At the DFT (PBE) level, GdNi [#194] shows a magnetic moment per atom of 3.65 μB per atom. As measured, GdNi (Cmcm) has a saturation moment per atom of 3.7 μB (bulk magnetization).
At the r2SCAN+rVV10 level, Th2NCl2 [#164] shows a magnetic moment per atom of 0.00 μB per atom.